At the GGA-PBE level, Hf₂Si₂SeS (space group P4mm) shows a lowest optical-branch frequency at the BZ center (negative for an imaginary mode) of 94.34 cm-1.

According to PET-OMat-S (machine-learned potential), Cu5NiSn2 (space group Amm2) has a lowest optical-branch frequency at the BZ center (negative for an imaginary mode) of 79.56 cm-1.

According to MACE-MPA-0 (machine-learned potential), LiBiO3 (space group R-3) (on the lattice of LiNbO3) has a lowest optical-branch frequency at the BZ center (negative for an imaginary mode) of 88.87 cm-1.

According to PET-OMat-S (machine-learned potential), SnGaMnCr₃ (space group P4mm) has a lowest optical-branch frequency at the BZ center (negative for an imaginary mode) of 99.86 cm-1.

According to MACE-MPA-0 (machine-learned potential), Nb₂Zr₂HfN₅ (space group R3m) has a lowest optical-branch frequency at the BZ center (negative for an imaginary mode) of 66.09 cm-1.

According to MACE-MPA-0 (machine-learned potential), Ni3Ag2Cu3In4 (space group P3m1) has a lowest optical-branch frequency at the BZ center (negative for an imaginary mode) of 13.88 cm-1.

According to r²SCAN, YGa2N3 (space group Immm) has a lowest optical-branch frequency at the BZ center (negative for an imaginary mode) of -264.8 cm-1.

According to rigid-ion Morse (force field), MnCoTi2O6 (space group R3) (remark: not the ground state) has a lowest optical-branch frequency at the BZ center (negative for an imaginary mode) of 150.1 cm-1.

At the PBE+D3(BJ) level, ZrSSe (space group P3m1) shows a lowest optical-branch frequency at the BZ center (negative for an imaginary mode) of 115.8 cm-1.

According to PET-OMat-S (machine-learned potential), Cd₃Pb₃S₂Se₄ (space group P4mm) has a lowest optical-branch frequency at the BZ center (negative for an imaginary mode) of -75.10 cm-1.

At the GGA-PBE level, MoTa (space group Cmmm) (+0.75% equibiaxial strain in (100)) shows a lowest optical-branch frequency at the BZ center (negative for an imaginary mode) of 164.7 cm-1.

At the GGA-PBE level, an isolated sheet of SnZrS₄ (uniaxially strained in-plane by +3%, normal to a shortest lattice vector) shows a lowest optical-branch frequency at the BZ center (negative for an imaginary mode) of 14.95 cm-1.

According to PET-MAD-S 1.6+D3(BJ) (machine-learned potential), ZnGaAlO₄ (space group R3m) has a lowest optical-branch frequency at the BZ center (negative for an imaginary mode) of 109.2 cm-1.

According to PET-MAD-S 1.6 (machine-learned potential), WIrO6 (space group P4/mmm) has a lowest optical-branch frequency at the BZ center (negative for an imaginary mode) of -112.5 cm-1.

At the PET-OMAD-S (machine-learned potential) level, SnSi₃CGe₃ (space group Cm) shows a lowest optical-branch frequency at the BZ center (negative for an imaginary mode) of 49.80 cm-1.

According to SevenNet-l3i5 (machine-learned potential), RuCoNi2 (space group F-43m) has a lowest optical-branch frequency at the BZ center (negative for an imaginary mode) of 142.4 cm-1.